| compound | case | functional | remark | ¹⁷O C_Q [MHz] |
|---|---|---|---|---|
| a-InGaZnO₄ (low density, 4.75 g/cc) | O atom (bonded to 1 In, 1 Ga and 1 Zn; 3.20 Å from the defect) at interstitial H (charge -1; as H on metal; nearest metals Zn at 1.7 Å, In at 2.1 Å, Zn at 2.9 Å, In at 2.9 Å and Ga at 3.3 Å) | LAK on r2SCAN geometries | such values missed their lab check; a learned potential made the glass; usually not the lowest form at this charge | 4.41 |